CdI2-type PtO2, 2D form, 4L by rev-vdW-DF2 -> electron affinity (EA) 5.87 eV